Crystal	Symmetry	Functional	Result
CaHfTeO6	P-31c	r2SCAN	elastic constant (C11) 251 GPa; elastic constant (C12) 121 GPa; elastic constant (C13) 56.4 GPa; elastic constant (C33) 106 GPa; elastic constant (C44) 45.4 GPa; elastic constant (C15) 9.4 GPa
TaTi₅N₆	C2/m	r2SCAN	elastic constant (C11) 549 GPa; elastic constant (C12) 166 GPa; elastic constant (C13) 195 GPa; elastic constant (C22) 546 GPa; elastic constant (C23) 196 GPa; elastic constant (C33) 518 GPa
Au₃Ag₅S₄	P1	r2SCAN	elastic constant (C11) 71.4 GPa; elastic constant (C12) 43.8 GPa; elastic constant (C13) 29.9 GPa; elastic constant (C22) 67.6 GPa; elastic constant (C23) 32.4 GPa; elastic constant (C33) 27.6 GPa
Au₅Si	P1	r2SCAN	elastic constant (C11) 158 GPa; elastic constant (C12) 91.6 GPa; elastic constant (C13) 83.5 GPa; elastic constant (C22) 117 GPa; elastic constant (C23) 85.8 GPa; elastic constant (C33) 182 GPa
CuCr4VSe8	F-43m	r2SCAN	elastic constant (C11) 114 GPa; elastic constant (C12) 62.0 GPa; elastic constant (C44) 37.5 GPa
Ga₄MgO₇	C2/c	r2SCAN	elastic constant (C11) 179 GPa; elastic constant (C12) 82.3 GPa; elastic constant (C13) 80.7 GPa; elastic constant (C22) 207 GPa; elastic constant (C23) 110 GPa; elastic constant (C33) 222 GPa
TiV15O24	P1	r2SCAN+U	elastic constant (C24) 9.3 GPa; elastic constant (C25) -5.5 GPa; elastic constant (C26) 8.0 GPa; elastic constant (C34) 4.3 GPa; elastic constant (C35) 7.9 GPa; elastic constant (C36) 4.1 GPa
Ga₂Y₄N	I4/mmm	r2SCAN	elastic constant (C11) 170 GPa; elastic constant (C12) 30.0 GPa; elastic constant (C13) 46.6 GPa; elastic constant (C33) 116 GPa; elastic constant (C44) 28.3 GPa; elastic constant (C66) 57.3 GPa
La2As4O9	P-1	r2SCAN	elastic constant (C45) 0.5 GPa; elastic constant (C46) 3.3 GPa; elastic constant (C56) -3.1 GPa
Zr4Co2In5	P2/m	r2SCAN	elastic constant (C44) 71.6 GPa; elastic constant (C55) 52.6 GPa; elastic constant (C66) 72.6 GPa; elastic constant (C15) -11.4 GPa; elastic constant (C25) 3.4 GPa; elastic constant (C35) 8.1 GPa
SnNi₄Ca₂Si	P3̄m1	r2SCAN	elastic constant (C11) 190 GPa; elastic constant (C12) 81.6 GPa; elastic constant (C13) 24.0 GPa; elastic constant (C33) 101 GPa; elastic constant (C44) 19.4 GPa; elastic constant (C14) 0.5 GPa
Al₄Ta₂Hf	I4/mmm	r2SCAN	elastic constant (C11) 254 GPa; elastic constant (C12) 108 GPa; elastic constant (C13) 79.0 GPa; elastic constant (C33) 288 GPa; elastic constant (C44) 93.3 GPa; elastic constant (C66) 139 GPa
Al₃ZnCa₄	Pmm2	r2SCAN	elastic constant (C44) 38.9 GPa; elastic constant (C55) 21.4 GPa; elastic constant (C66) 38.5 GPa
Hg₂Pt	P4/mmm	r2SCAN	elastic constant (C11) 154 GPa; elastic constant (C12) 42.9 GPa; elastic constant (C13) 82.2 GPa; elastic constant (C33) 207 GPa; elastic constant (C44) 29.1 GPa; elastic constant (C66) 9.8 GPa
Zn2MnSbO6	P1	r2SCAN+U	elastic constant (C44) 65.3 GPa; elastic constant (C55) 78.4 GPa; elastic constant (C66) 93.0 GPa; elastic constant (C14) 12.3 GPa; elastic constant (C15) -6.9 GPa; elastic constant (C16) 19.2 GPa
CoFeSb₄	P2/m	r2SCAN	elastic constant (C11) 202 GPa; elastic constant (C12) 79.9 GPa; elastic constant (C13) 46.8 GPa; elastic constant (C22) 119 GPa; elastic constant (C23) 22.5 GPa; elastic constant (C33) 229 GPa